We ran PBEsol on Rh2CoNiTi3Al [Amm2] and found that its mean Ti–neighbor distance (8 nearest neighbors) is 2.604 Å.